Simulation summary

transition-state theory on rev-vdW-DF2//r2SCAN+rVV10 gives the reaction [C4H9O3Si]H* + RuO4 → [C4H9O3Si]RuO3(OH)* at a full inhibitor layer of butyltrihydroxysilane (bound by Si(nBu)(OH)3 → SiC4H11O3* + ½ H2; 5.1 per nm²), less one molecule per cell, on bare Ru(0001) slab (surface cell area 1.57 nm², p = 10 Pa) (remark: not checked against measurements; from a constrained structure, not a true saddle; other bonds change too; the adsorbed precursor is ionized, so this holds only at about one per cell; the reference layer relaxed to a lower form; the top may be a constrained point on the way into the layer; with estimated vibrations) a log10(r_net / s⁻¹) per site at 150 °C, competing reactions neglected of 4.3, a log10(r_net / s⁻¹) per site at 250 °C, competing reactions neglected of 4.3 and a log10(r_net / s⁻¹) per site at 350 °C, competing reactions neglected of 4.2.

r2SCAN+rVV10 predicts that the reaction Mo(cht)(CO)2* + H2 → Mo(cht)(CO)(H2)* + CO on Cu2O(100) with 5.6 bridging OH per nm² (a model of copper's native oxide), carrying the product of Mo(cht)(CO)3 → Mo(cht)(CO)2* + CO (A = 1.43 nm² per cell) (remark: not checked against measurements; an unconfirmed saddle) has an E_TS relative to the separated reactants of 1.02 eV.

transition-state theory on r2SCAN+rVV10 predicts that MoCl5 adsorbed on a full inhibitor layer of phenol (bound by phenol → C6H5O* + ½ H2; 5.6 per nm²) on pristine (100) surface of TiN (A = 1.78 nm² per cell) (remark: not checked against measurements; its electronic state is in doubt; the adsorbed precursor is ionized, so this holds only at about one per cell; with estimated vibrations) has an Arrhenius desorption activation energy of the intact molecule at 400 °C of 1.17 eV, a log10 of the pre-exponential for desorption of the adsorbed molecule without reaction, in s⁻¹, at 400 °C of 16.8, a log10 k_des (k_des in s⁻¹) for desorption of the intact molecule at 250 °C of 5.6, a log10 k_des (k_des in s⁻¹) for desorption of the intact molecule at 400 °C of 8.1 and a log10 k_des (k_des in s⁻¹) for desorption of the intact molecule at 550 °C of 9.7.

transition-state theory on r2SCAN+rVV10 predicts that the reaction Hf(NMe2)4 → C8H23HfN4* + H* (by C-H scission; Hf(NMe2)4 = tetrakis(dimethylamido)hafnium) at a full inhibitor layer of acetylacetone (enol) (bound by Hacac → C5H7O2* + H*; 2.6 per nm²) on clean TiSi₂(001) with the C54 structure (surface cell area 1.57 nm², p = 10 Pa) (remark: not checked against measurements; assumes that the H is carried off; other bonds change too; the slab has a lower form; with estimated vibrations) has a log10(r_net / s⁻¹) per site at 150 °C, competing reactions neglected of -19.7, a log10(r_net / s⁻¹) per site at 250 °C, competing reactions neglected of -17.4 and a log10(r_net / s⁻¹) per site at 350 °C, competing reactions neglected of -15.7.

optB88-vdW//r2SCAN+rVV10 predicts that the reaction O-H* + HfCp(NMe2)3 → O-Hf(C5H5)(NMe2)2* + HNMe2 (HfCp(NMe2)3 = (cyclopentadienyl)tris(dimethylamido)hafnium) at a full inhibitor layer of 1,2,4-triazole (bound by triazole + OH* → C2H2N3* + H2O; 4.2 per nm²) on amorphous HfO₂ surface bearing 6.7 OH groups per nm² (A = 1.19 nm² per cell) (remark: not checked against measurements; a surface atom is drawn up, over an unknown barrier; one patch of a glass that a learned potential made) has a reaction energy to the adsorbed products, relative to the separated reactants of -0.72 eV and a reaction energy including product desorption, relative to the separated reactants of -0.07 eV.

transition-state theory on rev-vdW-DF2//r2SCAN+rVV10 predicts that H2 adsorbed on a full inhibitor layer of C6H6 (bound by C6H6 → C6H5* + ½ H2; 2.6 per nm²) on bare Mo(110) slab (surface cell area 1.54 nm², p = 10 Pa) (remark: r2SCAN+rVV10 missed its lab check on layers' densities and losses) has a log10 of the equilibrium fractional coverage by the intact molecule at 250 °C, ignoring reactions of -8.1.

transition-state theory on rev-vdW-DF2//r2SCAN+rVV10 gives the reaction Hf(MeCp)2Me(OMe) → Hf(MeCp)2(OMe)* + Me* (Hf(MeCp)2Me(OMe) = methoxo(methyl)bis(methylcyclopentadienyl)hafnium) at a full inhibitor layer of butanethiol (bound by BuSH → C4H9S* + ½ H2; 6.1 per nm²) on bare W(110) slab (surface cell area 1.48 nm², p = 10 Pa) (remark: not checked against measurements; from a constrained structure, not a true saddle; with estimated vibrations) a base-10 logarithm of the unimolecular rate constant from the adsorbed state in s⁻¹ at 250 °C of -64.5.

transition-state theory on optB88-vdW//r2SCAN+rVV10 predicts that the reaction Mo(PhEt)(PhEt·H)* + H2 → Mo(PhEt·H)(H2)* + PhEt on a-Al₂O₃ at 7.2 OH nm⁻² with surface-bound O-Mo(PhEt)(PhEt·H)* from the bis(ethylbenzene)molybdenum + O-H* step that moves H onto a PhEt ring (surface cell area 2.22 nm², p = 10 Pa) (remark: not checked against measurements; a lower path may exist; one patch of a glass that a learned potential made; the adsorbed product is no minimum; the slab has a lower form; with estimated vibrations) has a log10(r_net / s⁻¹) per site at 150 °C, competing reactions neglected of -18.1, a log10(r_net / s⁻¹) per site at 250 °C, competing reactions neglected of -13.0, a log10(r_net / s⁻¹) per site at 350 °C, competing reactions neglected of -9.6 and a log10(r_net / s⁻¹) per site at 450 °C, competing reactions neglected of -7.1.

RPBE//r2SCAN+rVV10 predicts that the reaction Ru(dmbd)(CO)3 → C9H9O3Ru* + H* (by C-H scission; Ru(dmbd)(CO)3 = tricarbonyl(2,3-dimethylbutadiene)ruthenium) on bare NiSi(010), in the setting Pnma, whose b is the shortest axis (1.13 nm² cell) (remark: not checked against measurements; the slab has a lower form) has a ΔE_rxn (separated reactants → adsorbed products, surface annealed) of 0.72 eV.

transition-state theory on r2SCAN+rVV10 predicts that the reaction O-H* + SiMe3(NMe2) → O-SiMe3* + HNMe2 (SiMe3(NMe2) = (dimethylamino)trimethylsilane) on amorphous Ta₂O₅ surface bearing 4.7 OH groups per nm² (surface cell area 1.27 nm², p = 10 Pa) (remark: this method missed its lab check on sticking probabilities; a lower path may exist; one patch of a glass that a learned potential made; the slab has a lower form) has a log10(A / s⁻¹) for the reaction from the adsorbed state at 250 °C of 12.8, a base-10 logarithm of the unimolecular rate constant from the adsorbed state in s⁻¹ at 250 °C of 7.0, a log10 of the reverse rate constant in s⁻¹ at 250 °C of 1.7 and a base-10 logarithm of the reactive sticking coefficient, 250 °C of -1.5.

optB88-vdW//r2SCAN+rVV10 gives an inhibitor layer of aniline (bound by aniline → C6H6N* + ½ H2) on bare cubic TaN(100), distorted (1.54 nm² cell) (remark: r2SCAN+rVV10 missed its lab check on layers' densities and losses; its electronic state is in doubt) a θ_sat, until sites run out or further molecules gain over 1.3 eV less than the first of 3.9 molecules per nm².

optB88-vdW//r2SCAN+rVV10 gives the reaction Cl* + Si3H8 → SiH3* + SiH2(SiH3)Cl on 2×1 reconstruction of the Si₀.₅Ge₀.₅ (100) surface terminated with one chlorine per dimerized atom (A = 1.22 nm² per cell) (remark: r2SCAN+rVV10 missed its lab check on barriers; a lower path may exist; one random arrangement of the alloy) an activation barrier from the adsorbed state of 1.78 eV and an E_TS relative to the separated reactants of 1.32 eV.

rev-vdW-DF2//r2SCAN+rVV10 predicts that the reaction [C6H6N]* + SiH3(NSi2H6) → NSi2H6* + [C6H6N]SiH3 at a full inhibitor layer of aniline (bound by aniline → C6H6N* + ½ H2; 5.4 per nm²), less one molecule per cell, on bare Cu(111) slab (A = 1.48 nm² per cell) (remark: not checked against measurements; a higher saddle may lie on the way; the top may be a constrained point on the way into the layer) has an E_TS relative to the separated reactants of 1.97 eV.

transition-state theory on rev-vdW-DF2//r2SCAN+rVV10 predicts that the reaction O-H* + Ru(tmm)(CO)3 → O-Ru(CO)3(tmm·H)* (Ru(tmm)(CO)3 = tricarbonyl(trimethylenemethane)ruthenium) at a full inhibitor layer of benzoic acid (bound by PhCOOH + OH* → C7H5O2* + H2O; 3.4 per nm²), less one molecule per cell, on amorphous SiO2 with 4.1 OH per nm² (1.45 nm² cell, gas at 10 Pa) (remark: not checked against measurements; one patch of a glass that a learned potential made; the slab has a lower form; with estimated vibrations) has a base-10 logarithm of the unimolecular rate constant from the adsorbed state in s⁻¹ at 250 °C of -7.3.

transition-state theory on optB88-vdW//r2SCAN+rVV10 (no better than guessing on published processes) gives the initial uptake of tricarbonyl(2,3-dimethylbutadiene)ruthenium with no inhibitor on bare Ru(0001) versus β-Si3N4(0001) with 6.0 Cl and 6.0 NH per nm² (precursor at 10 Pa) (remark: r2SCAN+rVV10 missed its lab check on sticking probabilities; first steps on ideal surfaces, not a film's selectivity; this approach missed its lab check on selectivity; uptake on Ru(0001) may be too high) a lg of the Ru(0001)/chlorinated Si₃N₄ uptake rate ratio at 150 °C of 16.5, a lg of the Ru(0001)/chlorinated Si₃N₄ uptake rate ratio at 250 °C of 14.2 and a lg of the Ru(0001)/chlorinated Si₃N₄ uptake rate ratio at 350 °C of 12.6.

HSE06-D3(BJ)//r2SCAN+rVV10 gives the reaction O-H* + HfCl4 → O-HfCl3* + HCl at a full inhibitor layer of pyridine (bound by pyridine → C5H4N* + H*; 2.0 per nm²) on amorphous MoO₃ with an OH density of 4.1 nm⁻², as a model of native Mo oxide (A = 1.46 nm² per cell) (remark: not checked against measurements; from a constrained structure, not a true saddle; its electronic state is in doubt; one patch of a glass that a learned potential made) an E_TS relative to the separated reactants of -1.01 eV, an activation barrier from the adsorbed state of 1.20 eV and a shift of the transition-state energy by the inhibitor, inhibited less uninhibited surface, each at its best site of -0.50 eV.